aluminum nitride (AlN), Zr_Al-v_N pair, charge -1, spin 1/2, about Cs symmetry, nucleus: Al with 4 N at 1.87 to 1.90 Å, 5.3 Å from the atom with the most spin, mean of 2 alike
functional: HSE06
remark: the sign means little, as η is near 1
²⁷Al quadrupolar coupling constant: 2.13 MHz
asymmetry of the EFG tensor: 0.96

θ-alumina (No. 12), v_Al-H_i pair, charge -1, spin 1/2, on the Al site with 4 O at a mean 1.77 Å, about Cs symmetry, nucleus: Al with 4 O at 1.75 to 1.80 Å, 3.13 Å from the atom with the most spin, mean of 2 alike
functional: r²SCAN on HSE06 geometries
²⁷Al quadrupolar coupling constant: 5.55 MHz
local spin population from Voronoi analysis: -0.001 electrons